Formula; Symmetry; System; Theory; Density of states within about 0.2 eV of the Fermi level [states/eV per atom]
Ag-Pb compound Ag2Pb3; P-3m1; lattice parameters set to Ag2Sn3 values; PBE+D3(BJ); 0.406